Computed values

Q: What does r2SCAN+U give for TiV2O6 in Cm?
A: The maximum integrated spin magnetization within an atomic sphere is 0.78 μ_B.

Task: estimate the r2SCAN+U+rVV10 result for Cs2 Ni1 O2 in I4/mmm.
Answer: maximum integrated spin magnetization within an atomic sphere 1.34 μ_B

Q: What does r2SCAN+U give for FeIn2TiO6 in P1?
A: The maximum integrated spin magnetization within an atomic sphere is 3.38 μ_B.

Task: estimate the r²SCAN result for Au1 Ga2 V1 in P4/mmm.
Answer: maximum integrated spin magnetization within an atomic sphere 1.85 μ_B